DFT results

We ran binary-encounter-Bethe (BEB) theory on Hartree-Fock orbitals with an ωB97M-V threshold on gaseous Sb(SH)2 (name: bis(sulfanyl)antimony) (remark: not checked against measurements) and found that its total electron-impact ionization cross section at 8 eV is 0.107 Å², its total electron-impact ionization cross section at 10 eV is 0.536 Å², its total electron-impact ionization cross section at 12 eV is 1.57 Å², its total electron-impact ionization cross section at 15 eV is 3.71 Å², its total electron-impact ionization cross section at 20 eV is 6.93 Å² and its total electron-impact ionization cross section at 30 eV is 10.6 Å².

We ran r2SCAN+rVV10 on the reaction Hf* + F* + HCl(g) → HfCl* + HF(g) at a top Hf atom (originally bonded to 5 F and 1 O) on amorphous HfO2 with 6.7×10¹⁴ F atoms/cm² (1.19 nm² cell) (remark: not checked against measurements; one patch of a glass that a learned potential made; the surface is metastable, as it has a lower form) and found that its reaction energy of the ligand's uptake is 0.22 eV.

We ran transition-state theory on r2SCAN+rVV10 on the reaction [C4H9O3P]H* + MoCl5 → [C4H9O3P]MoCl4* + HCl at a full inhibitor layer of butylphosphonic acid (bound by BuPO3H2 + OH* → PC4H10O3* + H2O; 3.4 per nm²), less one molecule per cell, on amorphous SiO2 surface with an OH density of 4.1 nm⁻² (1.45 nm² cell, gas at 10 Pa) (remark: not checked against measurements; no saddle was found; one patch of a glass that a learned potential made; the products lie above the transition state; the slab has a lower form; with estimated vibrations) and found that its log10 of the reaction probability per collision (400 °C) is -1.0.

We ran ωB97M-V//ωB97X-D3(BJ) on gaseous Ti(CH2SiMe3)Cl3 (name: trichloro(trimethylsilylmethyl)titanium) and found that its Ti 3d share of the extra electron's orbital in the relaxed anion is 79 %, its Cl 3p share of the extra electron's orbital in the relaxed anion is 13 %, its share of the extra electron's orbital in the relaxed anion that lies outside the free atoms' occupied shells is 7 % and its root-mean-square radius of the extra electron's orbital in the relaxed anion is 1.3 Å.

We ran scalar-relativistic Hartree-Fock on an isolated pair of neutral Ti and Se atoms (lowest electronic state found, relative to the separate atoms) (remark: not checked against measurements) and found that its interaction energy (0.6 Å apart) is 718.7 eV, its interaction energy (0.7 Å apart) is 440.9 eV, its interaction energy (0.8 Å apart) is 284.3 eV, its interaction energy (0.9 Å apart) is 185.3 eV, its interaction energy (1 Å apart) is 119.4 eV and its interaction energy (1.1 Å apart) is 77.69 eV.

When a 5-atom Zn cluster on Si(111), with one H on each top Si atom (lowest form found, unreacted with the surface) is calculated with r2SCAN+rVV10 (remark: this method missed its lab check), the binding energy per atom against isolated adatoms (positive if bound) is 0.34 eV, the energy to detach one atom as an isolated adatom is 0.35 eV, the energy per atom relative to the bulk metal is 1.24 eV, the binding energy per atom against free atoms (positive if bound) is 0.44 eV and the energy to split into adsorbed clusters of 3 and 2 atoms is 0.87 eV.

We ran a mean-field microkinetic model on r2SCAN+rVV10//rev-vdW-DF2 (worse than guessing on published processes) on thermal ALD of CoSi on Co/Si-terminated CoSi(100) using Co(CH2CHCH2)(CO)3 and then Si3H8 (doses: 10 Pa for 2 s then 100 Pa for 10 s, with 5 s purges) (remark: this model missed its lab check; growth from the precursor alone may be false; the model has no sink for the precursor's carbon, so any that stays limits growth; the slab's lower magnetic state isn't used; no growth of CoSi, with solid SiC favoured; that may be false, as this functional puts deposition too far uphill; not yet steady; a gap in growth may be false, as a full layer can jam in the model) and found that its net Co growth per cycle (200 °C) is 0.0076 atoms/nm² and its net Si growth per cycle (200 °C) is 0.015 atoms/nm².

We ran HSE06 on r2SCAN geometries on a Zn atom (bonded to 4 O at 1.95 to 2.26 Å) in amorphous In-Zn oxide (In:Zn = 1:2) (defect-free, quenched sample 2) (remark: such values missed their lab check; a learned potential made the glass) and found that its quadrupole coupling C_Q of ⁶⁷Zn is 31.0 MHz.

We ran LAK on r2SCAN geometries on a Ga atom (with a share of the trapped electrons; neighbours O at 1.87, 1.89 and 1.95 Å; nearest metal Zn at 2.57 Å; 1.38 Å from the defect) at an O vacancy (charge 0; the missing O was bonded to 1 In, 1 Ga and 2 Zn; nearest metals Ga at 1.4 Å, Zn at 1.4 Å, In at 2.5 Å, Zn at 2.7 Å and Zn at 3.4 Å) in amorphous oxide with a metal composition of In:Ga:Zn = 1:3:2 (remark: such values missed their lab check; a learned potential made the glass) and found that its quadrupole coupling C_Q of ⁷¹Ga is -25.7 MHz and its field-gradient asymmetry η is 0.43.

We ran PBEsol ΔSCF on r2SCAN+rVV10 geometries on a Cl atom (bonded to Mo) of intact adsorbed MoO2Cl2 on adsorbate-free (111) surface of CoSi2 with Si/Co/Si as its top three atomic layers (coverage 0.91 per nm²) (remark: not checked against measurements; partly dissociated, with a bond stretched by over 18%) and found that its core-level Cl 2p3/2 binding-energy shift (relative to Cl bonded to Mo in gaseous MoO2Cl2, after adding the adsorbate-free surface's work function) is -4.01 eV.

We ran r2SCAN+rVV10 on a freestanding (10-10)-oriented film of wurtzite ZnO (P63mc, 6 cation layers thick) (2×1 cell, with 3 H2O taken up on each face per 34 Å² cell) (remark: not checked against measurements; some molecules are loosely bound and turn easily; sensitive to the arrangement of H; the k-mesh can miss a band edge) and found that its electron affinity (from the bulk band edge, mean of both faces) is 4.95 eV.

When a freestanding ZrO2 membrane with (001) faces and 6 cation layers, derived from the polar oIII polymorph (Pca2_1) (polar axis c, 1×2 cell, with 2 × (OH⁻ added on the positive face and H⁺ added on the negative face), doped with 1 Ti for Zr per 53 Å² cell, dopants in the outermost cation layer at the polarization's negative face) is calculated with PBEsol on r2SCAN+rVV10 geometries (remark: not checked against measurements), the solution energy (taking up rutile TiO2 and giving off monoclinic ZrO2) is -0.330 eV per Ti.

When an unsupported 6-cation-layer slab model of the (100) surface of cubic fluorite CeO2 (Fm-3m) (with 1 H2O taken up on each face per 29 Å² cell) is calculated with r2SCAN+rVV10 (remark: not checked against measurements), the energy relative to the bulk cubic (fluorite, Fm-3m) phase and free H2O at 0 K is 285.6 meV per cation.

When a Zr atom (in C11H24N3Zr; bonded to 3 N and 5 C, and to O of the surface) of reacted ZrCp(NMe2)3 (turned into C11H24N3Zr (with H from the slab, on Ga and O)) on OH-terminated amorphous InGaZnO4 (6.9 OH nm⁻²) (coverage 0.86 per nm²) is calculated with r2SCAN ΔSCF on r2SCAN+rVV10 geometries (remark: not checked against measurements; one small patch, and a learned potential made the glass; the surface is metastable, as it has a lower form; other products may be lower; less sure for a transition metal in a compound), the core-level Zr 3d5/2 binding-energy shift (relative to Zr bonded to 3 N and 5 C in gaseous ZrCp(NMe2)3) is 1.05 eV, the initial-state part of the Zr 3d5/2 shift (relative to Zr bonded to 3 N and 5 C in gaseous ZrCp(NMe2)3) is 1.88 eV and the final-state (screening) part of the Zr 3d5/2 shift (relative to Zr bonded to 3 N and 5 C in gaseous ZrCp(NMe2)3) is -0.83 eV.

When Ni interstitial migration in β-gallium(III) oxide (C2/m, #12) (path: the lowest for long-range travel along one line, charge +1) is calculated with r²SCAN (remark: a rival form or path lies close; not checked against measurements), the migration volume (positive if pressure raises the barrier) is -0.4 Å³.

We ran rev-vdW-DF2 on the reaction CCCCC* → CCC* + C2* on Al-terminated θ-CuAl2(001) (remark: not checked against measurements; the surface itself rearranges) and found that its reaction energy (each species adsorbed separately) is 0.47 eV.

When the product complex for the gas-phase ligand-exchange reaction TiBr4 + AlH(CH3)2 → TiHBr3 + Al(CH3)2Br (singlet) is calculated with ωB97X-D3(BJ), the entropy at 298 K and 1 bar relative to the separated reactants is -159.1 J/(mol K), the Br-Al distance (additional bond between the two reactants) is 2.46 Å, the Br-Al Mayer bond order (additional bond between the two reactants) is 0.56 and the total Hirshfeld charge on the first reactant's atoms is 0.02 e.

When the electron-attachment-induced cleavage of vapor-phase WOBr3 into neutral WBr3 and the atomic oxygen anion is calculated with PBE0-D3(BJ)//ωB97X-D3(BJ) (remark: not checked against measurements), the thermochemical threshold energy at 0 K is 5.52 eV.

We ran harmonic transition-state theory on optB88-vdW//rev-vdW-DF2 on SiO* → O* + Si* on Ru(10-15) (remark: the same calculation in rev-vdW-DF2 missed its lab check on barriers; the saddle has no imaginary mode on a rigid slab) and found that its log10 of the forward rate constant in s⁻¹ (200 °C) is 1.3, its log10 of the forward rate constant in s⁻¹ (300 °C) is 3.3, its log10 of the forward rate constant in s⁻¹ (400 °C) is 4.7, its log10 of the backward rate constant in s⁻¹ (300 °C, per site at unit coverages) is 1.7 and its log10 of the reaction probability per collision from the gas (300 °C) is 0.0.

When Si(nPr)Cl3 adsorbed on amorphous Si3N4 with 4.3 NH2 and 4.3 NH per nm² (coverage 0.86 per nm², intact) is calculated with ωB97M-V//r2SCAN+rVV10 (remark: not checked against measurements; one small patch, and a learned potential made the glass; the surface is metastable, as it has a lower form), the adsorption energy (negative if bound) is -0.75 eV.

When monoclinic ZrO2, space group P21/c, doped with scandium (18.8% of cation sites) and containing 4.69% compensating oxygen vacancies (stress-free, one quasi-random Zr26Sc6O61 cell) is calculated with r²SCAN, the mean static permittivity (at fixed strain) is 18.8, the lowest principal static permittivity (at fixed strain) is 16.3, the middle principal static permittivity (at fixed strain) is 19.3 and the highest principal static permittivity (at fixed strain) is 20.9.

We ran PBE0-D3(BJ) on gaseous [Cd(OMe)2]2 and found that its shortest Cd-O distance (centre to ligand) is 1.992 Å, its longest Cd-O distance (centre to ligand) is 2.171 Å, its intrinsic atomic orbital charge on the central Cd is 1.45 e, its Bader charge on the central Cd is 1.26 e and its distance between the two central atoms is 3.341 Å.

When a wurtzite Al0.67Sc0.33N(0001) film sandwiched between two Al(111) electrodes under short-circuit boundary conditions (8 cation planes thick, ordered alloy with zigzag chains of the rarer cation, fcc Al strained to fit the film, abrupt single-domain model, with 1/3 O added for each outermost cation at its top interface, polarized away from the top interface) is calculated with PBEsol with a finer k-mesh on r2SCAN+rVV10 geometries (remark: not checked against measurements; an electrode reconstructed; an electrode reconstructed in the reference capacitor; includes any change in the interface's reconstruction), the energy change from the stoichiometric interface (relative to O2 at 0 K, uncorrected) is -4.14 eV per O added.

When the reaction Hf(OtBu)4 → Hf(OtBu)3* + OtBu* (Hf(OtBu)4 = tetrakis(tert-butoxo)hafnium) on amorphous TiO2 surface with an OH density of 4.1 nm⁻² (1.46 nm² cell) is calculated with r2SCAN+rVV10 (remark: not checked against measurements; one patch of a glass that a learned potential made; the product is barely a minimum), the reaction energy (from the separated reactants to the adsorbed products) is -2.03 eV.